Task: estimate the DFT-r2SCAN result for Cu1 Ni1 Pd14 (Amm2, orthorhombic).
Answer: magnetisation μ$_{0M}$ 0.30 T and spin polarization P at the Fermi energy -67 %